First-principles data

OFR2 predicts that CdLa3O [Pm-3m] (-1% uniaxial strain along [110]) (remark: doubtful) has a density of states within about 0.2 eV of the Fermi level of 0.651 states/eV per atom. r2SCAN+D4 predicts that BeCl₄Cu₂ [I-42m] has a mean electronic relative permittivity of 3.478, a long-wavelength refractive index (mean over directions) of 1.865 and a birefringence (extraordinary less ordinary index) of -0.015. PBEsol predicts that GePdTe [Pmn2₁] has a volume of 21.3 Å³ per atom. PET-OMat-S (machine-learned potential) predicts that Mo₂NiPt [Pmm2] has a bulk modulus of 245 GPa.